{"compound": "α-cristobalite SiO2(101) with a single-silanol density of 4.9 nm⁻²", "system": "reaction O-H* + Ta(NtBu)(NMe2)3 → O-Ta(NtBu)(NMe2)2* + HNMe2 (first ligand exchange), A_cell = 1.63 nm²", "method": "r²SCAN+rVV10", "remark": "charges from the smooth valence density", "Bader partial charge q of the O reaction center in the transition state [e]": -1.51, "Bader partial charge q of the H reaction center in the transition state [e]": 0.58, "Bader partial charge q of the Ta reaction center in the transition state [e]": 2.41, "Bader partial charge q of the N reaction center in the transition state [e]": -1.27}